Formula  Case  Method  Remark  Core-level C 1s binding-energy shift (relative to C bonded to 3 H and S in gaseous MeSH) [eV]  Initial-state part of the C 1s shift (relative to C bonded to 3 H and S in gaseous MeSH) [eV]  Final-state (screening) part of the C 1s shift (relative to C bonded to 3 H and S in gaseous MeSH) [eV]
(1̄11)-oriented monoclinic ZrO₂ after surface hydroxylation (4.5 × 10¹⁴ OH/cm² in bridging sites)  C atom (bonded to 3 H and S) of intact adsorbed MeSH, coverage 0.75 per nm²  r2SCAN ΔSCF on r2SCAN+rVV10 geometries  not checked against measurements; at best metastable, as a reacted form is lower  -1.06  0.34  -1.40